Simulation summary

At the r2SCAN, averaged at 300 K, over all directions level, Ca3Be3Te2O12 (No. 230) shows an avg. mh* of 3.40 m₀.

According to r2SCAN, averaged at 300 K, over all directions, SnGeS2 (No. 31) has an avg. mh* of 0.39 m₀.

At the r2SCAN+rVV10, without spin-orbit coupling, averaged at 300 K, over all directions level, Hf3OS5 (P21/m) shows an avg. mh* of 1.11 m₀.

According to r2SCAN+D4, without spin-orbit coupling, averaged at 300 K, over all directions, Ge2SeS (No. 11) has an avg. mh* of 0.88 m₀.

According to r2SCAN, without spin-orbit coupling, averaged at 300 K, over all directions, NdCrSe3 (No. 62) has an avg. mh* of 0.47 m₀.

At the r2SCAN+rVV10, without spin-orbit coupling, averaged at 300 K, over all directions level, ZrSe2 (No. 227) shows an avg. mh* of 0.52 m₀.

According to r2SCAN, averaged at 300 K, over all directions, SrBr2 (No. 61) has an avg. mh* of 7.06 m₀.

According to r2SCAN, averaged at 300 K, over all directions, Hf2(CN2)N2 (No. 164) has an avg. mh* of 1.40 m₀.

At the r2SCAN, averaged at 300 K, over all directions level, Cd2Hf2(CN2)3N2 (No. 166) shows an avg. mh* of 4.04 m₀.

According to r2SCAN, averaged at 300 K, over all directions, Pb2ZrTiO6 (No. 99) has an avg. mh* of 0.61 m₀.

According to r2SCAN+rVV10, without spin-orbit coupling, averaged at 300 K, over all directions, Pb12Bi2Se15 (No. 87) has an avg. mh* of 0.29 m₀.

According to r2SCAN, averaged at 300 K, over all directions, Ca3In2Si3O12 garnet has an avg. mh* of 14.04 m₀.

At the r2SCAN+rVV10, without spin-orbit coupling, averaged at 300 K, over all directions level, WTeSe (No. 186) shows an avg. mh* of 0.97 m₀.

At the r2SCAN, without spin-orbit coupling, averaged at 300 K, over all directions level, Sr3AgHBrF3 (No. 44) shows an avg. mh* of 0.91 m₀.

According to r2SCAN, averaged at 300 K, over all directions, Mg2Hf2(CN2)3N2 (No. 166) has an avg. mh* of 2.72 m₀.

At the r2SCAN, averaged at 300 K, over all directions level, InAl3O6 (No. 33) shows an avg. mh* of 7.61 m₀.